Simulation summary

Al4PNSb2 [Amm2]
functional: r²SCAN
softest optical mode frequency at q = 0 (negative if unstable): 50.20 cm^-1

L10 CuAu
functional: HSE06
softest optical mode frequency at q = 0 (negative if unstable): 128.6 cm^-1

ordered CdSe0.2Te0.8 [R3m], under biaxial strain of -1% in the (0001) plane
functional: HSE06
softest optical mode frequency at q = 0 (negative if unstable): 22.09 cm^-1

Pd3Pt3Ge2Si [Amm2]
functional: GGA-PBEsol
softest optical mode frequency at q = 0 (negative if unstable): 54.33 cm^-1
electron-phonon coupling strength λ: 0.312
average distance an electron travels between collisions at 300 K: 9.479 nm

ordered HgSe0.8Te0.2 [R3m], uniaxial strain ε = +1.2% along [0001]
functional: Stillinger-Weber (force field)
softest optical mode frequency at q = 0 (negative if unstable): 24.26 cm^-1

Al3Co2Cu [P4/mmm], same cell size and shape as AgCo2Al3
functional: PET-OMat-S (machine-learned potential)
softest optical mode frequency at q = 0 (negative if unstable): 87.72 cm^-1

Zn3Cd2In2S8 [F222], -2.4% biaxial strain in the (001) plane
functional: HSEsol
softest optical mode frequency at q = 0 (negative if unstable): 40.64 cm^-1

In4NiPd2 [R-3m]
functional: r²SCAN
softest optical mode frequency at q = 0 (negative if unstable): 73.17 cm^-1

La3Sb2Te [P-3m1]
functional: r²SCAN
softest optical mode frequency at q = 0 (negative if unstable): 67.71 cm^-1

NbLu3N4 [Cmmm]
functional: GGA-PBEsol
softest optical mode frequency at q = 0 (negative if unstable): 114.3 cm^-1

In2Mg6O [P4/mmm]
functional: MACE-MPA-0 (machine-learned potential)
softest optical mode frequency at q = 0 (negative if unstable): 73.40 cm^-1

Bi2SO6 [Ccce]
functional: r²SCAN
softest optical mode frequency at q = 0 (negative if unstable): -37.46 cm^-1
mean clamped-ion dielectric constant: 4.801
directionally averaged long-wavelength refractive index: 2.191